Computed values

Within r2SCAN+rVV10, Ba2HgS5 in Pnma is found to have a Hg quadrupolar coupling constant C_Q (absolute value) of 651 MHz and a highest nuclear quadrupole resonance frequency of mercury of 325 MHz.
Within r2SCAN+SOC, CoGaRhY2 in Imm2 is found to have a magnetocrystalline anisotropy energy per unit volume of 0.30 MJ/m³ and a magnetocrystalline anisotropy energy of 0.18 meV per magnetic atom.
Within r2SCAN+U, Li4NiO6Sb in C2 is found to have an energy above hull (E_hull) of 0.0 meV atom⁻¹.
Within DFT (r2SCAN), Al5P3Se3 in Pmm2 is found to have an RMS atomic displacement (Se, a axis, 298 K) of 0.108 Å, a b-axis RMS displacement of Se at 298 K of 0.094 Å and a u_rms of Se along c at 298 K of 0.096 Å.
The 197Au Mössbauer effect in Au2Cu6Ge in P2/m was studied in DFT (r2SCAN), where its Au quadrupole splitting equals -0.87 mm/s, its main component V_zz of the EFG tensor at Au equals -7.97 ×10²¹ V/m² and its quadrupole asymmetry parameter for gold equals 0.42.
Within HSE06+SOC, the GaSb/InAsSb (Sb content 31.25%) heterojunction, (001) orientation, at the in-plane lattice constant of GaSb is found to have a CBO (InAs0.6875Sb0.3125 relative to GaSb) of -0.728 eV and a calculated energy gap of InAs0.6875Sb0.3125 of 0.097 eV.
Within DFT (r2SCAN), Al5C3N in P63mc is found to have a Fröhlich α (electrons) of 0.670, an electron polaron binding energy E_p of 59 meV and a polaron mass for electrons of 0.44 m₀.
Within r2SCAN+U, MnO6RhSb in C2/c is found to have a Mn 3d PDOS at E_F (states/eV/Mn atom) of 0.20, a Rh 4d PDOS at E_F (states/eV/Rh atom) of 1.26, a Sb 5s PDOS at E_F (states/eV/Sb atom) of 0.015, a Sb 5p PDOS at E_F (states/eV/Sb atom) of 0.021 and an O 2p PDOS at E_F (states/eV/O atom) of 0.23.